DFT results

* Hf4IrCo3 (space group R-3m), neutral Co vacancy (site 1 of 2), 32-atom cell: BEEF-vdW density of states within about 0.4 eV of the Fermi level 0.773 states/eV per atom, spin polarisation near the Fermi level 12.66 %, net spin moment of the cell 11.87 μB, largest spin moment on one atom 1.234 μB
* PtMgP (space group Pmc21), C_P defect (site 1 of 2), 1 in 8: r²SCAN density of states within about 0.4 eV of the Fermi level 0.202 states/eV per atom
* Co4Ca2Ge3P (space group P4mm): GAM density of states within about 0.4 eV of the Fermi level 0.607 states/eV per atom, spin polarisation near the Fermi level 7.25 %, largest spin moment on one atom 0.531 μB
* ε-FeSi-type nickel monosilicide, Co_Ni defect, 25% Co: MVS density of states within about 0.4 eV of the Fermi level 0.278 states/eV per atom
* NiMo2W2 (space group P1): GGA-PBEsol density of states within about 0.4 eV of the Fermi level 1.026 states/eV per atom
* Hf2PdZnGe2 (space group Pmc21), Al substituting for Zn, 1 in 4: r²SCAN density of states within about 0.4 eV of the Fermi level 0.483 states/eV per atom
* zirconium monosulfide (space group P4/nmm), Li_Zr defect, 6.25% Li: GGA-PBEsol density of states within about 0.4 eV of the Fermi level 0.546 states/eV per atom
* TiZr4N5 (space group R-3m), Hf_Zr defect (site 2 of 2), 25% Hf: DFT-LDA density of states within about 0.4 eV of the Fermi level 0.352 states/eV per atom
* Ti2SiGe3 (space group C222), Ga substituting for Si, 1 in 6: r2SCAN+SOC density of states within about 0.4 eV of the Fermi level 0.383 states/eV per atom
* RuWO4 (space group Cmmm), V_O^{0} defect (next to 2 Ru and 1 W), 24-atom cell: DFT-LDA density of states within about 0.4 eV of the Fermi level 0.513 states/eV per atom
* AlWC2 (space group P3m1), N_C defect (next to 1 Al and 3 W), 1 in 18: r2SCAN+rVV10 density of states within about 0.4 eV of the Fermi level 0.346 states/eV per atom
* Ga2AgAu2Sc (space group P-3m1): r²SCAN density of states within about 0.4 eV of the Fermi level 0.438 states/eV per atom
* InZn2Rh4Mg (space group P4/mmm), V_Mg^{0} defect, 32-atom cell: r2SCAN+D3(BJ)-ATM (remark: doubtful) density of states within about 0.4 eV of the Fermi level 0.591 states/eV per atom
* Ga5AlAg8 (space group Pm): HSE density of states within about 0.4 eV of the Fermi level 0.255 states/eV per atom, energy of mixing from Ag4Al3 and Ag4Ga3 in the R3m structure 1.533 meV/atom
* ZnPd8Mg2 (space group P4/mmm), Au_Mg defect, 25% Au: optPBE-vdW density of states within about 0.4 eV of the Fermi level 0.815 states/eV per atom
* K2AuBr4 (space group P4/mmm), neutral Au vacancy, 28-atom cell: r²SCAN density of states within about 0.4 eV of the Fermi level 0.221 states/eV per atom